Simulation summary

| Compound | Symmetry | System | Theory | Surface energy σ [J/m^2] |
|---|---|---|---|---|
| Ni3Ru2Al6 (011) | Immm, #71 | ISPIN = 1 | LDA | 2.16 |